crystal	space group	method	mean atomic volume [Å^3/atom]
Co2PdNi6	C2/m	EAM (force field)	11.5
HfTiSnSe3S3	Cm, #8	HSE06+D3	23.7
ordered Mg0.2Cd0.8S0.6Se0.4	Cm, #8	r2SCAN meta-GGA	26.3
MgIn2SiN4	I-42m	SevenNet-l3i5 (machine-learned potential)	13.3
RbTlLaInO4	P2/m, #10	HSE06 hybrid DFT	17.5
ZrGe2O6	P-31m	r2SCAN+rVV10	10.4
KAg3ZrSe3S	R3m	MACE-MPA-0+D3(BJ) (machine-learned potential)	27.4
ordered Ta0.5Nb0.5MoCo5Al	Imm2, #44	DFT (PBEsol)	11.8